r2SCAN meta-GGA gives Y2Pd5Pt5 in Pmmm a formation enthalpy of -0.66 eV atom⁻¹.

r2SCAN meta-GGA predicts that Sc3GaO6 in R-3 has a formation enthalpy of -3.40 eV atom⁻¹.

r2SCAN meta-GGA gives RbHg2O2 in P-1 a formation enthalpy of -0.70 eV atom⁻¹.

r²SCAN+rVV10 predicts that NaCuInBr6 in C2 has a formation enthalpy of -0.94 eV atom⁻¹.

r²SCAN+U predicts that Rb3UI2Cl6 in C2/m has a formation enthalpy of -1.88 eV atom⁻¹.

r2SCAN meta-GGA predicts that Sr3In3Al in C2/m has a formation enthalpy of -0.51 eV atom⁻¹.

r2SCAN meta-GGA predicts that Tb6TcO12 in R-3 has a formation enthalpy of -3.41 eV atom⁻¹.

r²SCAN+rVV10 predicts that ZrIBr2 in Ama2 has a formation enthalpy of -1.42 eV atom⁻¹.

r2SCAN meta-GGA predicts that Ta3WMn2 in P4/mmm has a formation enthalpy of -0.07 eV atom⁻¹.

r2SCAN meta-GGA predicts that Y2MnRu3 in R-3m has a formation enthalpy of -0.31 eV atom⁻¹.

r2SCAN meta-GGA predicts that La3Mg4Cu4 in Immm has a formation enthalpy of -0.13 eV atom⁻¹.

r2SCAN meta-GGA gives LiGaSiF6 in P312 a formation enthalpy of -2.99 eV atom⁻¹.

r2SCAN meta-GGA gives Nb2W in I4/mmm a formation enthalpy of -0.03 eV atom⁻¹.

r2SCAN meta-GGA gives Li2GaAlSi2O8·2H2O in P21 a formation enthalpy of -2.28 eV atom⁻¹.

r2SCAN meta-GGA predicts that Tl2CuPdF6 in I4/mmm has a formation enthalpy of -1.79 eV atom⁻¹.

r2SCAN meta-GGA gives Zr2Co3Ga5 in Ibam a formation enthalpy of -0.40 eV atom⁻¹.

r2SCAN meta-GGA predicts that MgPtAl in Pnma has a formation enthalpy of -0.92 eV atom⁻¹.

r2SCAN meta-GGA gives Ti2MnFe3 in P6_3/mmc a formation enthalpy of -0.18 eV atom⁻¹.

r2SCAN meta-GGA predicts that Ti6Pd5Au in Cmmm has a formation enthalpy of -0.53 eV atom⁻¹.

r2SCAN meta-GGA gives SrPdCuZn2 in Imm2 a formation enthalpy of -0.31 eV atom⁻¹.

r2SCAN meta-GGA predicts that MgZn4Al in Immm has a formation enthalpy of 0.02 eV atom⁻¹.

r²SCAN+U predicts that Sr2YCu2NiO7 in Ima2 has a formation enthalpy of -2.16 eV atom⁻¹.

r2SCAN meta-GGA gives CrNi8 in I4/mmm a formation enthalpy of 0.03 eV atom⁻¹.

r²SCAN+rVV10 gives TlEuS2 in R-3m a formation enthalpy of -1.44 eV atom⁻¹.